DFT results

r2SCAN+rVV10 run on SrCl2·2H2O in #15 finished: computed bandgap = 5.89 eV
r2SCAN+rVV10 run on Sb2O6S in #18 finished: specific heat at constant volume at 298 K = 0.424 kJ/(kg K)
r2SCAN run on InAuLa in #189 finished: intraband plasma frequency Ωp = 2.8 eV, ⟨v_F²⟩^(1/2) = 0.42 ×10⁶ m/s, N(EF) for both spins = 0.43 per eV per atom, λ = 0.27, transport electron-phonon coupling constant = 0.31, phonon energy ħω where cumulative λtr(ω) reaches λtr/2 = 8.9 meV
r2SCAN+U run on Cr3Sr2O8 in #2 finished: max. phonon frequency = 730 cm^-1, highest zone-center longitudinal optical phonon frequency = 726 cm^-1, mean phonon frequency = 367 cm^-1, Debye temperature θD from the average phonon frequency = 705 K, largest phonon band gap = 0 cm^-1, zero-point vibrational energy (ZPVE) = 68.3 meV per atom
r2SCAN run on PdIrMg4Si2 in #187 finished: vibrational Helmholtz free energy at 50 K = 42 meV per atom, vibrational Helmholtz free energy at 100 K = 39 meV per atom, vibrational Helmholtz free energy at 200 K = 26 meV per atom, vibrational Helmholtz free energy at 298 K = 3 meV per atom, vibrational Helmholtz free energy at 600 K = -110 meV per atom, vibrational Helmholtz free energy at 1000 K = -317 meV per atom
r2SCAN+U run on V2NbFrO8 in #164 finished: max. phonon frequency = 1029 cm^-1, mean phonon frequency = 363 cm^-1, Debye temperature θD from the average phonon frequency = 696 K, largest phonon band gap = 195 cm^-1, zero-point vibrational energy (ZPVE) = 67.5 meV per atom, specific heat at constant volume at 298 K = 0.415 kJ/(kg K)
HSE06+SOC run on Cs2SiS3 in #12, free holes (remark: The holes are so heavy that they may hop rather than move in bands, which the calculation assumes) finished: S (300 K, doping 1e+18 cm⁻³) = 705 μV K⁻¹, S (300 K, doping 1e+19 cm⁻³) = 506 μV K⁻¹, S (300 K, doping 1e+20 cm⁻³) = 310 μV K⁻¹, S (300 K, doping 1e+21 cm⁻³) = 121 μV K⁻¹
r2SCAN+rVV10 run on MnK2Te2 in #72, at 300 kelvin finished: lattice thermal conductivity along the a axis within a single 100 nm grain = 0.61 W m⁻¹ K⁻¹, intragrain lattice thermal conductivity along b for a grain size of 100 nm = 0.42 W m⁻¹ K⁻¹, c-axis κph within one 100 nm crystallite = 1.2 W m⁻¹ K⁻¹
r2SCAN+SOC run on CaBa3Ge2 in #72 (remark: The undoped crystal's own electrons and holes change the coefficient by 10 μV/K or more up to 10¹⁸ per cm³ at 300 K, up to 10¹⁹ at 600 K and up to 10²⁰ at 900 K, and the second set's often at heavier doping and lower temperature too. Those values, of which some even have their sign reversed, hang on the gap, and on giving electrons and holes the same relaxation time. r2SCAN usually makes a gap too narrow. HSE06 gives these bands a gap of 0.33 eV) finished: ni at room temperature = 2.4e+17 cm⁻³, ni at 600 K = 4.3e+18 cm⁻³, ni at 900 K = 1.8e+19 cm⁻³
r2SCAN run on ZrCuNS in #166 finished: low-frequency dielectric constant = 21.4
r2SCAN run on Co2LaAs2 in #139 finished: rms atomic displacement of lanthanum per Cartesian direction at 0 K = 0.035 angstrom, rms atomic displacement of cobalt per Cartesian direction at 0 K = 0.043 angstrom, rms atomic displacement of arsenic per Cartesian direction at 0 K = 0.039 angstrom
r2SCAN+SOC run on GeSiO4 in I-4, holes (remark: The holes are so heavy that they may hop rather than move in bands, which the calculation assumes) finished: S (900 K, doping 1e+18 cm⁻³) = 946 μV K⁻¹, S (900 K, doping 1e+19 cm⁻³) = 748 μV K⁻¹, S (900 K, doping 1e+20 cm⁻³) = 550 μV K⁻¹, S (900 K, doping 1e+21 cm⁻³) = 351 μV K⁻¹